Sn3Ge3Se3TeS2 [Amm2] | PBEsol (remark: doubtful: the cell and its end members may not have kept one structure) | energy of mixing from SnGeSeTe and SnGeSeS in the Amm2 structure: 6.541 meV/atom
Sn₃Ge₃Se₃Te₂S [Amm2] | r2SCAN (remark: doubtful: it includes the strain energy of another functional's geometry) | energy of mixing from SnGeSeTe and SnGeSeS in the Amm2 structure: 9.966 meV/atom